Task: estimate the r²SCAN+rVV10 result for Pb4Br4ICl3 (space group Cm) (remark: doubtful).
Answer: directionally averaged hole effective mass (harmonic mean) 1.855 m_0

Q: What does optB88-vdW give for BaSrAu2Si4P6 (space group Pm)?
A: The directionally averaged hole effective mass (harmonic mean) is 0.420 m_0.

Q: What does vdW-DF give for Pb3Hg2S3Te2 (space group R3m) (remark: doubtful: the gap is so narrow that the bands may be inverted)?
A: The directionally averaged hole effective mass (harmonic mean) is 0.493 m_0.

Q: What does LMBJ give for CaSnSSe (space group Pmm2) (remark: doubtful)?
A: The directionally averaged hole effective mass (harmonic mean) is 0.135 m_0.

Q: What does GGA-PBEsol give for SrGe2Te3 (space group P-3m1)?
A: The directionally averaged hole effective mass (harmonic mean) is 0.234 m_0, the G_Hill is 31.97 GPa, the Young's modulus (Voigt–Reuss–Hill average) is 78.33 GPa, the elastic stiffness coefficient c11 is 85.43 GPa and the elastic stiffness coefficient c12 is 17.22 GPa.

Q: What does r2SCAN meta-GGA give for In2GaP3 (space group R3)?
A: The directionally averaged hole effective mass (harmonic mean) is 0.231 m_0.

Q: What does r²SCAN+D4 give for K2Ba2BiSb (space group P-4m2) (1 + 1 superlattice) (remark: doubtful)?
A: The directionally averaged hole effective mass (harmonic mean) is 1.198 m_0.

Q: What does BLYP give for Mg3Al2Se6 (space group R3)?
A: The directionally averaged hole effective mass (harmonic mean) is 1.643 m_0.

Q: What does GGA-PBEsol give for Ba2BiI (space group R-3m)?
A: The directionally averaged hole effective mass (harmonic mean) is 0.449 m_0, the G_Hill is 12.12 GPa, the Young's modulus (Voigt–Reuss–Hill average) is 30.61 GPa, the elastic stiffness coefficient c11 is 41.46 GPa and the elastic stiffness coefficient c12 is 13.53 GPa.

Q: What does r²SCAN+D3(BJ) give for BaCu2GeS3Se (space group P1)?
A: The directionally averaged hole effective mass (harmonic mean) is 0.783 m_0.

Task: estimate the r2SCAN meta-GGA result for KVBr4Cl2 (space group I-4m2).
Answer: directionally averaged hole effective mass (harmonic mean) 1.878 m_0

Q: What does GGA-PBEsol give for Rb2AcYSe4 (space group P2/m)?
A: The directionally averaged hole effective mass (harmonic mean) is 0.502 m_0, the G_Hill is 20.63 GPa, the Young's modulus (Voigt–Reuss–Hill average) is 51.80 GPa, the ν (Hill average) is 0.255 and the longitudinal wave velocity of the polycrystalline aggregate is 3.499 km/s.

Task: estimate the SCAN+rVV10 result for Ga4AlP3As2 (space group R3m).
Answer: directionally averaged hole effective mass (harmonic mean) 0.189 m_0

Q: What does HSE03 give for Sr2Lu2Cu2Se3S3 (space group Cm)?
A: The directionally averaged hole effective mass (harmonic mean) is 0.533 m_0, the G_Hill is 28.19 GPa, the Young's modulus (Voigt–Reuss–Hill average) is 72.19 GPa, the ω_max(Γ) of the simulation cell is 279.7 cm⁻¹, the enthalpy of mixing ΔH_mix from the Cmcm end members SrLuCuSe3 and SrLuCuS3 is 3.479 meV atom⁻¹ and the ν (Hill average) is 0.280.

Q: What does r²SCAN+D3(BJ) give for Cu3Au3As2 (space group Fmmm) (remark: doubtful)?
A: The directionally averaged hole effective mass (harmonic mean) is 0.512 m_0.

Q: What does rSCAN give for ScCuSSe (space group P3m1)?
A: The directionally averaged hole effective mass (harmonic mean) is 0.490 m_0.